Q: What does HSE06@PBE give for the (11-20) surface of Al2CS (space group P3m1) (3.5 Å film)?
A: The electron affinity is 3.12 eV.